With DFT-r2SCAN, we obtain for CaYSi2 (Cmcm) an Y 4d orbital occupancy per atom of 2.3, a centroid of the occupied Y 4d PDOS (E_F = 0) of -2.38 eV, a Si 3p orbital occupancy per atom of 3.2 and a centroid of the occupied Si 3p PDOS (E_F = 0) of -3.07 eV. Calculations on V₂WRu (Fm3̄m, cubic) with DFT-r2SCAN yield a V 3d orbital occupancy per atom of 3.8, a centroid of the occupied V 3d PDOS (E_F = 0) of -2.47 eV, a W 5d orbital occupancy per atom of 5.1, a centroid of the occupied W 5d PDOS (E_F = 0) of -2.65 eV, a Ru 4d orbital occupancy per atom of 7.2 and a centroid of the occupied Ru 4d PDOS (E_F = 0) of -3.45 eV. Calculations on In5Ga2Sn4 (P2/m) with DFT-r2SCAN yield an In 5s orbital occupancy per atom of 1.4, a centroid of the occupied In 5s PDOS (E_F = 0) of -4.54 eV, an In 5p orbital occupancy per atom of 1.7, a centroid of the occupied In 5p PDOS (E_F = 0) of -3.66 eV, a Ga 4s orbital occupancy per atom of 1.4 and a centroid of the occupied Ga 4s PDOS (E_F = 0) of -5.21 eV. Calculations on Y₈Sn₃SbTe₄ (R3̄m, rhombohedral) with r²SCAN+rVV10 yield an Y 4d orbital occupancy per atom of 2.0, a centroid of the occupied Y 4d PDOS (E_F = 0) of -2.74 eV, a Sn 5s orbital occupancy per atom of 1.4, a centroid of the occupied Sn 5s PDOS (E_F = 0) of -7.34 eV, a Sn 5p orbital occupancy per atom of 3.3 and a centroid of the occupied Sn 5p PDOS (E_F = 0) of -1.68 eV. With DFT-r2SCAN, we obtain for TaNbNiPd (P4mm) a Pd 4d orbital occupancy per atom of 9.1 and a centroid of the occupied Pd 4d PDOS (E_F = 0) of -3.99 eV. Calculations on AuCrTe₂ (R3̄m, rhombohedral) with r²SCAN+rVV10 yield a Te 5p orbital occupancy per atom of 4.5 and an occupied Te 5p band centre relative to the VBM of -3.53 eV. Calculations on KCuRhF₆ (Imma, orthorhombic) with r²SCAN+U yield a K 3p orbital occupancy per atom of 6.0, an occupied K 3p band centre relative to the VBM of -12.64 eV, a Cu 3d orbital occupancy per atom of 9.1, an occupied Cu 3d band centre relative to the VBM of -3.96 eV, a Rh 4d orbital occupancy per atom of 7.1 and an occupied Rh 4d band centre relative to the VBM of -1.95 eV. Calculations on SrRhGeN (P4/nmm, tetragonal) with DFT-r2SCAN yield a Rh 4d orbital occupancy per atom of 8.5, a centroid of the occupied Rh 4d PDOS (E_F = 0) of -2.79 eV, a Ge 4s orbital occupancy per atom of 1.2, a centroid of the occupied Ge 4s PDOS (E_F = 0) of -9.49 eV, a Ge 4p orbital occupancy per atom of 2.3 and a centroid of the occupied Ge 4p PDOS (E_F = 0) of -4.06 eV. With DFT-r2SCAN, we obtain for LaPd₄Sn₁₂ (Im3̄, cubic) a Sn 5s orbital occupancy per atom of 1.5, a centroid of the occupied Sn 5s PDOS (E_F = 0) of -7.06 eV, a Sn 5p orbital occupancy per atom of 2.5 and a centroid of the occupied Sn 5p PDOS (E_F = 0) of -2.79 eV. Calculations on ordered Na₀.₅Li₀.₅AgCl₂ (Pmn2₁, orthorhombic) with r²SCAN+rVV10 yield an Ag 4d orbital occupancy per atom of 9.9, an occupied Ag 4d band centre relative to the VBM of -2.42 eV, a Cl 3p orbital occupancy per atom of 5.7 and an occupied Cl 3p band centre relative to the VBM of -3.54 eV. With r²SCAN+rVV10, we obtain for Cs₃Y₃PuSe₈ (R3̄m, rhombohedral) a Se 4p orbital occupancy per atom of 4.8 and an occupied Se 4p band centre relative to the VBM of -1.70 eV. Calculations on Mg₂In₂Sn (C2/c, monoclinic) with DFT-r2SCAN yield an In 5s orbital occupancy per atom of 1.5, a centroid of the occupied In 5s PDOS (E_F = 0) of -5.09 eV, an In 5p orbital occupancy per atom of 2.3, a centroid of the occupied In 5p PDOS (E_F = 0) of -2.84 eV, a Sn 5s orbital occupancy per atom of 1.7 and a centroid of the occupied Sn 5s PDOS (E_F = 0) of -7.30 eV. Calculations on V6CrGe (Amm2) with DFT-r2SCAN yield a Ge 4p orbital occupancy per atom of 3.3 and a centroid of the occupied Ge 4p PDOS (E_F = 0) of -3.78 eV. With DFT-r2SCAN, we obtain for Zr₅B₆ (Cmmm, orthorhombic) a Zr 4d orbital occupancy per atom of 2.9, a centroid of the occupied Zr 4d PDOS (E_F = 0) of -2.24 eV, a B 2p orbital occupancy per atom of 2.5 and a centroid of the occupied B 2p PDOS (E_F = 0) of -3.49 eV. Calculations on Y₅Cu₂Zn (I4/mcm, tetragonal) with DFT-r2SCAN yield an Y 4d orbital occupancy per atom of 2.2, a centroid of the occupied Y 4d PDOS (E_F = 0) of -1.42 eV, a Cu 3d orbital occupancy per atom of 9.7, a centroid of the occupied Cu 3d PDOS (E_F = 0) of -3.38 eV, a Zn 3d orbital occupancy per atom of 9.9 and a centroid of the occupied Zn 3d PDOS (E_F = 0) of -6.98 eV. With DFT-r2SCAN, we obtain for NiAs-type CrTe a Cr 3d orbital occupancy per atom of 4.9, a centroid of the occupied Cr 3d PDOS (E_F = 0) of -2.22 eV, a Te 5s orbital occupancy per atom of 1.8, a centroid of the occupied Te 5s PDOS (E_F = 0) of -12.09 eV, a Te 5p orbital occupancy per atom of 4.6 and a centroid of the occupied Te 5p PDOS (E_F = 0) of -3.82 eV.